Crystal & Symmetry & System & Method & Shortest Pt–Si bond length, q = +1 [Å] & Pt off-site displacement, q = +1 [Å] & Shortest Pt–Si bond length, q = 0 [Å] & Pt off-site displacement, q = 0 [Å] & Shortest Pt–Si bond length, q = -1 [Å] & Pt off-site displacement, q = -1 [Å] \\
\hline
zinc-blende Ge$_{0.5}$Si$_{0.5}$ & F-43m, #216 & Pt$_{\mathrm{Ge}}$ center & DD-RSH-CAM & 2.34 & 0.06 & 2.30 & 0.21 & 2.30 & 0.18 \\